Calculated properties

Q: What does LAK on r2SCAN geometries give for an H atom (of a hydroxyl; nearest O at 0.973 and 2.38 Å; its O has Ga at 1.89 Å (which has 4 O), Ga at 1.89 Å (3 O)) at an O vacancy holding two H (charge +2; as one H on metal and a hydroxyl; the missing O was bonded to 3 Ga; nearest metals Ga at 1.8 Å, Ga at 2.0 Å, Ga at 2.2 Å, Ga at 3.1 Å and Zn at 3.6 Å) in gallium zinc oxide (amorphous, 5 Ga per 1 Zn) (remark: such values missed their lab check, which had only other elements; a learned potential made the glass)?
A: The quadrupolar coupling C_Q(²H) is 0.275 MHz and the electric-field-gradient (EFG) asymmetry η is 0.11.

Task: estimate the LAK on r2SCAN geometries result for an H atom (neighbours Ga at 1.62 Å (which has 4 O), Ga at 1.90 Å (5 O); nearest O at 2.44 and 2.44 Å) at interstitial H (charge -1; as H on metal; nearest metals Ga at 1.6 Å, Ga at 1.9 Å, Ga at 2.9 Å, Ga at 3.0 Å and Ga at 3.4 Å) in Ga₂O₃ (amorphous) (remark: such values missed their lab check, which had only other elements; a learned potential made the glass; usually not the lowest form at this charge; includes a lasting rearrangement of the glass).
Answer: quadrupolar coupling C_Q(²H) 0.086 MHz and electric-field-gradient (EFG) asymmetry η 0.10